Q: What does HSE06 hybrid DFT give for WCuS4 in P2/c?
A: The calculated VBM–CBM gap is 0.00 eV.

In the lab, AsS (realgar, P21/c) at ambient pressure shows an optical gap of 2.4 eV (photoconductivity).
Q: What does r2SCAN0 give for AsS in C2/c (at 1.5 GPa)?
A: The calculated VBM–CBM gap is 2.66 eV.

Experiment gives Sr2Nb2O7 (phase not stated) a band gap of 3.9 eV (indirect, with tail to 3.4 eV, photoelectrolysis quantum efficiency).
Q: What does B1WC give for Sr2Nb2O7 in C2/m?
A: The calculated VBM–CBM gap is 5.48 eV.

Task: estimate the SCAN+rVV10 result for Ti4Al2CN in P-31m.
Answer: calculated VBM–CBM gap 0.00 eV

Q: What does evGW@r2SCAN give for Ge2S3H2 in R-3 (+1.5% biaxial strain in the (0001) plane)?
A: The calculated VBM–CBM gap is 5.27 eV.

Q: What does HSE06 hybrid DFT give for HfSc3N4 in Cmmm (-1% uniaxial strain along [001])?
A: The calculated VBM–CBM gap is 0.00 eV.

In experiments on unstrained TaGe2 (C40, P6222), the band gap is 0 eV (a metal, no gap).
Q: What does HSE12 give for TaGe2 in Pnma (on the lattice of MoGe2)?
A: The calculated VBM–CBM gap is 0.00 eV.

Q: What does rev-vdW-DF2 give for SnSi6C3 in R3m?
A: The calculated VBM–CBM gap is 0.00 eV.

Q: What does MGGAC give for AlRu3YP in P-6m2?
A: The calculated VBM–CBM gap is 0.00 eV.

Q: What does rVV10 give for C16H11N3 in P-1 (at 2 GPa)?
A: The calculated VBM–CBM gap is 1.53 eV.

Q: What does HSE12 give for MoZr2C2 in P-6m2?
A: The calculated VBM–CBM gap is 0.00 eV.

Task: estimate the MS-PBEl result for Zn2AgCu3Si2Te8 in C2.
Answer: calculated VBM–CBM gap 0.42 eV

Task: estimate the DFT (PBEsol) result for V5Mo2 in I4/mmm.
Answer: calculated VBM–CBM gap 0.00 eV

Q: What does r2SCAN+D3(BJ) give for VHf2S6 in R-3?
A: The calculated VBM–CBM gap is 0.00 eV.

Task: estimate the DD-RSH-CAM result for Rb2UO4 in I4/mmm.
Answer: calculated VBM–CBM gap 6.21 eV

Task: estimate the GFN1-xTB (tight binding) result for GeSi6C3 in R3m (at 1.5 GPa).
Answer: calculated VBM–CBM gap 0.00 eV

Task: estimate the HSE06 hybrid DFT result for FeLa2Te in R-3m.
Answer: calculated VBM–CBM gap 0.00 eV

Q: What does r2SCAN+SOC give for Pd3FeB4 in Pmm2 (spins up-up-down)?
A: The calculated VBM–CBM gap is 0.00 eV.

Q: What does HSE06 hybrid DFT give for Ti2WZr2C5 in R-3m (at 4 GPa)?
A: The calculated VBM–CBM gap is 0.00 eV.

In the lab, Bi2GeO5 (orthorhombic, Cmc21) shows an optical gap of 3.35 eV (powder, nanostructure, from absorption edge near 370 nm, nanosheet microflowers, UV-vis diffuse reflectance).
Task: estimate the mBJ result for Bi2GeO5 in Cmc21 (-2.4% uniaxial strain along [010]).
Answer: calculated VBM–CBM gap 3.92 eV

Q: What does DFT (PBEsol) give for Rh8W3Mo in Cm (Cm order)?
A: The calculated VBM–CBM gap is 0.00 eV.

Task: estimate the PBEsol+DMFT result for 1T''-VTe2 (+5.4% shear strain between [100] and [010]).
Answer: calculated VBM–CBM gap 0.00 eV

Task: estimate the HISS result for Ni9TiZrY in R3m.
Answer: calculated VBM–CBM gap 0.00 eV

Task: estimate the HSEsol+SOC result for CaSiCl6 in Fm-3m.
Answer: calculated VBM–CBM gap 3.65 eV

Q: What does HSE06 hybrid DFT give for Y4As3P in Pm-3m?
A: The calculated VBM–CBM gap is 0.00 eV.

Q: What does HSEsol give for Bi2YLa in P4/mmm?
A: The calculated VBM–CBM gap is 0.00 eV.

Q: What does HISS give for C8H9NOS in P-1 (at 1.5 GPa)?
A: The calculated VBM–CBM gap is 4.90 eV.

Task: estimate the HSE06 hybrid DFT result for NiCu3Al in I4mm (at 5 GPa).
Answer: calculated VBM–CBM gap 0.00 eV

Q: What does DFT (PBEsol) give for μ-Co6Ta7 (at 6 GPa)?
A: The calculated VBM–CBM gap is 0.00 eV.

Task: estimate the DFT (PBEsol) result for Cu3Ti2 in P4/nmm (+3.6% biaxial strain in the (001) plane).
Answer: calculated VBM–CBM gap 0.00 eV

Task: estimate the DFT-LDA result for Au2RbAs in Cmcm.
Answer: calculated VBM–CBM gap 0.64 eV

Task: estimate the HSE06 hybrid DFT result for Co4Sn in R-3m.
Answer: calculated VBM–CBM gap 0.00 eV